We ran DFT-LDA on YPdSn [P-62m] and found that its DOS near E_F (about ±0.4 eV) is 0.413 states/eV per atom.

We ran r2SCAN+rVV10 on a neutral Nb-on-Al antisite in Nb2V3Al [R-3m] (24-atom cell) and found that its DOS near E_F (about ±0.4 eV) is 0.994 states/eV per atom.

We ran DFT (r2SCAN) on Ca2Pt3Sn [R-3m] and found that its DOS near E_F (about ±0.4 eV) is 0.423 states/eV per atom.

We ran HSE12s on Br_Se (site 1 of 2) in Pd3NiSe6 [R3] (substitution level 1/24) (remark: doubtful) and found that its DOS near E_F (about ±0.4 eV) is 0.357 states/eV per atom.

We ran r2SCAN+rVV10 on Sb_Ti in TiSnS2Se2 [Imm2] (substitution level 1/6) and found that its DOS near E_F (about ±0.4 eV) is 0.247 states/eV per atom.

We ran hybrid DFT (HSE06) on BaPdSb2 [P2_1/m] and found that its DOS near E_F (about ±0.4 eV) is 0.313 states/eV per atom.

When W3MoN4 [Pmn21] is calculated with HSEsol, the DOS near E_F (about ±0.4 eV) is 0.441 states/eV per atom.

When Mg3Sc4 [Fmmm] is calculated with SOGGA11, the DOS near E_F (about ±0.4 eV) is 1.250 states/eV per atom.

We ran DFT (PBEsol) on ZrSn3S4Se4 [C2/m] and found that its DOS near E_F (about ±0.4 eV) is 0.196 states/eV per atom.

When LaFeCoB2 [I-4m2] is calculated with HISS (remark: doubtful: the average over energy may be far from the value at the Fermi level itself, and can even change the other way), the DOS near E_F (about ±0.4 eV) is 0.232 states/eV per atom.

When neutral V_Sb in Sr4Sb3 [I-43d] (28-atom simulation cell) is calculated with rMS-RPBEl, the DOS near E_F (about ±0.4 eV) is 0.457 states/eV per atom.

When Te_Bi (site 2 of 2) in La6As2SbBi3 [P-1] (substitution level 1/9) is calculated with DFT (r2SCAN), the DOS near E_F (about ±0.4 eV) is 0.162 states/eV per atom.